First-principles data

the ligand-exchange reaction SiH(CH$_{3}$)$_{2}$(N(CH$_{3}$)$_{2}$) + BH$_{3}$ → SiH$_{2}$(CH$_{3}$)(N(CH$_{3}$)$_{2}$) + BH$_{2}$CH$_{3}$ in the gas phase was studied in transition-state theory with Eckart tunneling on ωB97M-V//ωB97X-D3(BJ) (remark: not checked against measurements; the pair may be trapped as a complex), where its log10 of the rate constant in cm³ molecule⁻¹ s⁻¹ (100 °C, high-pressure limit) equals -19.6, its log10 of the rate constant in cm³ molecule⁻¹ s⁻¹ (200 °C, high-pressure limit) equals -18.5, its log10 of the rate constant in cm³ molecule⁻¹ s⁻¹ (300 °C, high-pressure limit) equals -17.7 and its log10 of the rate constant in cm³ molecule⁻¹ s⁻¹ (400 °C, high-pressure limit) equals -17.2.